Calculated properties

When a Ga atom (bonded to 4 O at 1.81 to 1.92 Å) in amorphous InGaZnO4 of low density (4.75 g/cm³) (defect-free, quenched sample 4) is calculated with r2SCAN meta-GGA (remark: such values missed their lab check; a learned potential made the glass), the ⁷¹Ga C_Q is 32.2 MHz and the electric-field-gradient (EFG) asymmetry η is 0.30.
When a Ga atom (neighbours O at 1.81, 1.84, 1.85 and 1.91 Å; nearest metal Ga at 3.12 Å; 2.4 Å from the defect) at interstitial H (charge +1; as a hydroxyl; nearest metals Ga at 2.3 Å, Ga at 2.4 Å, Ga at 2.4 Å, Ga at 2.8 Å and Ga at 3.0 Å) in amorphous Ga2O3 is calculated with r2SCAN meta-GGA (remark: such values missed their lab check; a learned potential made the glass), the ⁷¹Ga C_Q is 15.3 MHz and the electric-field-gradient (EFG) asymmetry η is 0.67.